First-principles data

According to r²SCAN+rVV10, a slab model of the orthorhombic Pca21 Hf<sub>0.5</sub>Zr<sub>0.5</sub>O<sub>2</sub> (101) surface (free-standing, 8 cation layers) (polar axis c, Hf and Zr in alternate planes, at -3% biaxial strain, with 1 × (OH⁻ added on the positive face and H⁺ added on the negative face) per 35 Å² cell) (remark: not checked against measurements) has a tension-positive in-plane stress of the strain-matched bulk in the direction of the 4.89 Å cell edge of -13.33 GPa, an in-plane stress perpendicular to the 4.89 Å cell edge in the bulk crystal at the same strain (tensile positive) of -12.98 GPa, a magnitude of the in-plane shear component of the bulk stress tensor at the same strain (x along the 4.89 Å cell vector) of 0.07 GPa, a diagonal component of the surface stress tensor along the 4.89 Å cell edge (tension positive) of 1.90 N/m, a surface stress ⊥ 4.89 Å cell edge (+ tensile, − compressive) of 5.69 N/m and a magnitude of the surface shear stress along the 4.89 Å cell edge of 1.40 N/m.

According to RPBE//rev-vdW-DF2, Al(CH<sub>3</sub>) adsorbed on Mo(321) (1.11 nm² cell) (remark: not checked against measurements) has a mean formation energy per adsorbate at 0.9 per nm², against Al(s), CH<sub>4</sub>(g) and H<sub>2</sub>(g) of -0.65 eV, a mean formation energy per adsorbate at 3.6 per nm², against Al(s), CH<sub>4</sub>(g) and H<sub>2</sub>(g) of -0.65 eV, a mean formation energy per adsorbate at 4.5 per nm², against Al(s), CH<sub>4</sub>(g) and H<sub>2</sub>(g) of -0.61 eV, a mean formation energy per adsorbate at 5.4 per nm², against Al(s), CH<sub>4</sub>(g) and H<sub>2</sub>(g) of -0.58 eV, a mean formation energy per adsorbate at 8.1 per nm², against Al(s), CH<sub>4</sub>(g) and H<sub>2</sub>(g) of -0.41 eV and a mean formation energy per adsorbate at 9.0 per nm², against Al(s), CH<sub>4</sub>(g) and H<sub>2</sub>(g) of -0.26 eV.

According to rev-vdW-DF2//r²SCAN+rVV10, Mo(CO)6 adsorbed on a full inhibitor layer of hexafluoroacetylacetone (enol) (bound by Hhfac → C5HO2F6* + ½ H2; 2.0 per nm²) on clean (110) surface of tungsten (1.48 nm² cell) (remark: not checked against measurements) has a molecular adsorption energy, E(surface + molecule) − E(surface) − E(molecule) of -0.50 eV.

According to HSE06, a B-site vacancy paired with a N-site vacancy in cubic boron nitride (charge +2, spin 1, about C3v symmetry, nucleus: N with 3 B at 1.52 to 1.53 Å, with the most spin, mean of 3 alike) has a spin-up minus spin-down p occupation in the atom's PAW sphere of 0.391 electrons.

According to LAK on r²SCAN geometries, an O atom (bonded to 3 In and 1 Ga; to 2 In and 1 Ga without the defect; 2.65 Å from the defect) at interstitial H (charge -1; as H on metal; nearest metals Ga at 1.6 Å, In at 2.7 Å, Ga at 2.7 Å, Ga at 2.9 Å and Zn at 2.9 Å) in reduced-density amorphous InGaZnO<sub>4</sub> (ρ = 5.24 g cm⁻³) (remark: such values missed their lab check; a learned potential made the glass; usually not the lowest form at this charge) has a C_Q (e²qQ/h) of ¹⁷O of 2.57 MHz.

At the r2SCAN level, Ru(0001) under a methylated silica monolayer that faces it with 4 hydroxyl groups per Si8O12 cell (a model of a low-k dielectric) (remark: not checked against measurements; an idealized interface) shows a work of adhesion of the interface of 0.143 J/m^2.

At the HSE06 + Boltzmann transport with a constant mean free path level, Lu<sub>5</sub>Pt<sub>3</sub> (P6<sub>3</sub>/mcm) (r2SCAN structure) (remark: the same calculation in r2SCAN missed its lab check) shows a n<sub>H</sub>(295 K) from the magnitude of the mean Hall coefficient of 11.4 ×10²² cm⁻³ and a carrier Hall mobility normalised to a mean free path of 1 nm at 295 K of 0.308 cm²/(V s).

According to PBEsol (partly with r²SCAN force constants) + T-matrix and Boltzmann transport, N at an interstitial site in zincblende boron arsenide (charge -1, no free-carrier scattering, 1e20 defects/cm³) (remark: the same calculation in r2SCAN missed its lab check on dopants that give free carriers; from a small supercell, whose images affect the defect strongly; rough, as an atom is too loosely held to be harmonic; rough, as it relaxed to another structure than r2SCAN's; that move may be an artifact of one k-point; rough, as its distortion may be an artifact of one k-point) has a LTC at 300 K with the defect modelled as massless and altering only the interatomic force constants of 204 W/(m·K).

According to r²SCAN+rVV10, the band of the O-H stretch of hydrogen-bonded OH bonded to two Al (2 modes per cell) at the reacting site before the step O-H* + HfI4 → O-HfI3* + HI on hydroxylated α-Al2O3(0001), with 15.3 bridging OH per nm² (1.4 nm² cell) (remark: such values missed their lab check in r2SCAN+rVV10) has a harmonic wave number of the lowest-energy mode in the band of 3581 cm-1 and a position of the band's highest-lying mode in the harmonic approximation of 3586 cm-1.

According to HSE06, an O vacancy near the interface of amorphous Al<sub>2</sub>O<sub>3</sub> on the (001) surface of bixbyite In<sub>2</sub>O<sub>3</sub> (1.1 Å into the amorphous Al2O3 from interface 2, total charge +1, reaction: H in the O vacancy → the vacancy + H on a nearby anion) (remark: one path at one site in one model; an end point may not be fully relaxed; more than one step, with one saddle converged; the products have a lower arrangement; not checked against measurements) has an E<sub>TS</sub> − E<sub>FS</sub> of 0.89 eV.

According to PBE0-D3(BJ)//ωB97X-D3(BJ), the gas-phase ion-pair formation e⁻ + HfCp2(NH2) → HfCp2⁺ + NH2⁻ + e⁻ (remark: not checked against measurements) has a thermodynamic threshold (T = 0 K) of 9.20 eV.

According to ωB97X-D3(BJ), gaseous Se(iPr)2 (name: diisopropylselenium) has a ZPE correction of 5.166 eV.